- B2 TiCo: PET-OMat-S (machine-learned potential) volume per atom 13.3 A^3/atom
- MgHg₄Se₄Te (I4̄m2, no. 119), +3.6% biaxial strain in the (001) plane: vdW-DF2 volume per atom 34.6 A^3/atom
- BaWF6 (Fm-3m), -1% uniaxial strain along [001]: SevenNet-l3i5 (machine-learned potential) volume per atom 24.5 A^3/atom
- MgZn₂SSe₂ (I4̄m2, no. 119), +1% biaxial strain in the (100) plane: BEEF-vdW volume per atom 24.1 A^3/atom
- Cd3SbClI2 (Pm): DFT (r2SCAN) volume per atom 38.5 A^3/atom
- RbBrF₂ (P6₃/mmc, no. 194), +1% biaxial strain in the (0001) plane: AM05 volume per atom 28.1 A^3/atom
- Nb-Ta-W compound NbTa₂W₃ (Cmm2, no. 35): DFT (PBEsol) volume per atom 16.5 A^3/atom
- Ge₅Si (I4̄m2, no. 119), -0.8% biaxial strain in the (001) plane: rSCAN volume per atom 22.1 A^3/atom
- BaSrCdMoO₆ (F4̄3m, no. 216): DFT (PBEsol) volume per atom 14.0 A^3/atom
- MgHgSe₂ (magnesium mercury selenide) (P4̄m2, no. 115), +1.2% biaxial strain in the (001) plane: r2SCAN+SOC volume per atom 27.9 A^3/atom
- AgIrS₂ (silver iridium sulfide) (R3̄m, no. 166): DFT (LDA) volume per atom 18.9 A^3/atom
- Mg4InGaAs2N8 (Pm): DFT (PBEsol) volume per atom 12.3 A^3/atom
- CoNiSi₂ (cobalt nickel silicide) (Pmc2₁, no. 26): rev-vdW-DF2 volume per atom 11.9 A^3/atom
- AuGaTe₂ (gold gallium telluride) (I4̄2d, no. 122): DFT (r2SCAN) volume per atom 30.1 A^3/atom
- Al₂AsP (C222, no. 21): DFT (r2SCAN) volume per atom 21.7 A^3/atom
- Pd-Ag-Zn compound Pd₂Ag₂Zn (I4/mmm, no. 139): DFT (r2SCAN) volume per atom 15.4 A^3/atom